Crystal & Case & Method & Remark & Result \\
\hline
Si(100)(2×1) with two F atoms per dimer (one on each Si) & etch step (*Si)CF3 → *SiF + CF2(g) (CF2 leaving; once the site has reacted with 2 F2; C in place of the reacting Si atom), 1.18 nm² cell & RPBE//r²SCAN+rVV10 & r2SCAN+rVV10 missed its lab check on desorption; may include the relief of strain in an etched pit; other bonds change too & ΔE$_r$ (final state: separated products) 0.38 eV; desorption energy of the gas-phase product -0.18 eV \\
a-In–Ga–Zn–O with cation ratio In:Ga:Zn = 2:3:1 & Ga atom (bonded to 4 O; 3.46 Å from the defect) at an O vacancy (charge +2; the missing O was bonded to 1 In, 1 Ga and 1 Zn; nearest metals In at 2.8 Å, Zn at 2.9 Å, Ga at 3.1 Å, In at 3.3 Å and Ga at 3.5 Å) & LAK on r²SCAN geometries & such values missed their lab check; a learned potential made the glass; includes a lasting rearrangement of the glass & ⁷¹Ga quadrupole coupling constant (C_Q) -10.4 MHz \\
HF$_2$⁻-mediated Si–N bond breaking in the Si(OH)$_2$F-NHSiH$_3$ cluster model of silicon nitride in water & 3 further explicit waters, etchant at 1 mol/L, associative path & LC-ωPBE-D3(BJ)/SMD//B3LYP-D4 & this method missed its lab check & free energy of the product complex with respect to the isolated reactants at 25 °C -29.0 kJ mol⁻¹ \\
adlayer of MoCp on Mo/Si-terminated tetragonal MoSi2(110) & 1.25 nm² cell & rev-vdW-DF2 & not checked against measurements; the surface itself rearranges & mean energy of formation per adsorbate from Mo(s), CH$_4$(g) and H$_2$(g) at 3.2 per nm² 4.76 eV \\
gaseous Bi(SH)3 & - & PBE0-D3(BJ) & - & Bi-L bond length (L bound through S) 2.518 Å; IAO partial charge of the central Bi atom 0.79 e; QTAIM atomic charge q(Bi) at the central atom 1.15 e \\
AlN(10$\bar{1}$0) surface terminated by one NH$_2$ per top-layer Al and one H per top-layer N & reaction N-AlCl2* + NH3 → N-AlCl(NH2)* + HCl (co-reactant's ligand exchange; following N-H* + AlCl3 → N-AlCl2* + HCl; the grafted Al is bonded to one N and two NH2 of the surface), 0.93 nm² cell & transition-state theory on rev-vdW-DF2//r²SCAN+rVV10 & r2SCAN+rVV10 missed its lab check on barriers; a higher saddle may lie on the way; the products lie above the transition state & log10(k/s⁻¹) from the adsorbed state at 300 °C 4.6; log10(k/s⁻¹) from the adsorbed state at 400 °C 5.6 \\
monoclinic Ga$_2$O$_3$ & substitutional As impurity at the O site, charge 0, spin 1/2, on the O site with 3 Ga at a mean 1.91 Å, about Cs symmetry, nucleus: O with 3 Ga at 1.86 to 1.95 Å, 2.81 Å from the atom with the most spin, mean of 2 alike & r²SCAN on HSE06 geometries & this charge is never the stable one; in a test radical the isotropic part was over 25% off the all-electron value & ¹⁷O hyperfine coupling (A$_{xx}$ + A$_{yy}$ + A$_{zz}$)/3 -44.8 MHz; axial component of the ¹⁷O hyperfine tensor, (A∥ − A$_{iso}$)/2 -10.5 MHz \\
gas-phase reaction SiBr2I2 → SiBr2I + I & - & a collision-limit estimate on ωB97M-V//PBE0-D3(BJ) with Lindemann falloff & not checked against measurements & log k upper limit (base 10, k in s⁻¹) at 300 °C and 100 Pa N$_2$ -9.4 \\
reaction H$_3$PO$_4$ + SiH$_3$(OH) → H$_2$O + P(O)(OH)$_2$(OSiH$_3$) in aqueous solution & undissociated molecules at 1 mol/L in pure water, no explicit solvent & ωB97M-V/SMD//B3LYP-D4 & checked against only a few measurements & free-energy change ΔG from reactants to products at 25 °C 2.5 kJ mol⁻¹; electronic reaction energy -10.7 kJ mol⁻¹ \\
single Re adatom on the W(110) surface & - & transition-state theory on PBEsol with r²SCAN+rVV10's prefactor & the same calculation in r2SCAN+rVV10 missed its lab check on barriers & rate constant k$_{hop}$(25 °C) per path, easiest direction 3e-06 s⁻¹; rate constant k$_{hop}$(100 °C) per path, easiest direction 0.011 s⁻¹; rate constant k$_{hop}$(250 °C) per path, easiest direction 120 s⁻¹; rate constant k$_{hop}$(400 °C) per path, easiest direction 22000 s⁻¹ \\
adsorbed aluminum cluster of 3 atoms on clean MgO(100) & lowest heaped or upright form & r²SCAN+rVV10 & - & min. d(Al–Al), intracluster 2.52 Å; nearest-neighbor distance to a surface O atom 1.89 Å; q$_B$(cluster) 0.27 e; net spin magnetisation of the cluster by Hirshfeld partitioning 0.5 μB; energy to detach the cluster from the support with its shape held frozen (positive if bound) 2.71 eV \\
a-In–Ga–Zn–O with cation ratio In:Ga:Zn = 1:1:2 & Zn atom (bonded to 4 O at 1.93 to 2.05 Å), defect-free, quenched sample 3 & HSE06 on r²SCAN geometries & such values missed their lab check; a learned potential made the glass & ⁶⁷Zn quadrupole coupling constant (C_Q) 22.1 MHz \\
AlCpI adsorbed on Al/Sc-terminated Al3Sc(111) & - & RPBE//rev-vdW-DF2 & the same calculation in rev-vdW-DF2 missed its lab check & formation energy relative to Al(s), CH$_4$(g), HI(g) and H$_2$(g) 4.92 eV \\
amorphous HfO$_2$ with an OH coverage of 6.7 nm⁻² & etch step *Hf + *OH + HF(g) → *Hf-F + H2O(g) (HF turning OH into H2O), 1.19 nm² cell & r²SCAN+rVV10 & not checked against measurements; a better way to the gas may need less; one patch of a glass that a learned potential made; other bonds change too & E$_{des}$ of the gaseous product 0.97 eV \\
atomic F adsorbed on TiN(111), with a full layer of O in the places of the next N, and H on one O in three & coverage 1.08 per nm² & r²SCAN+rVV10 & an idealized termination; a bond of the surface opens & net atoms-in-molecules (Bader) charge on the adsorbate -0.65 e; change in surface work function due to the adsorbate 0.25 eV; absolute value of the Hirshfeld magnetic moment on the adsorbate 0.00 μB \\
oxidative addition reaction Ru(C$_6$H$_6$) + CH$_3$OH → RuH(C$_6$H$_6$)(CH$_3$O) in the gas phase & - & ωB97X-D3(BJ) (ωB97X-V for some structures) & - & entropy of activation at 298 K with respect to the free reactants (singlet channel, 1 bar standard state) -170.6 J/(mol K); ZPE correction to the singlet barrier height measured from the isolated reactants -6.3 kJ mol⁻¹ \\